Calculated properties

Q: What does r²SCAN+rVV10 give for Mo(NtBu)2(NMe2)2 adsorbed on bare β-Mo2N(001) (associative (non-dissociative) adsorption at 0.69 nm⁻²) (remark: this method missed its lab check; the surface is metastable, as it has a lower form)?
A: The binding energy to the surface (negative if bound) is -5.77 eV.